Computed values

r2SCAN meta-GGA gives K2MgCrF7 [Imma] a largest on-site spin moment of 2.870 Bohr magnetons.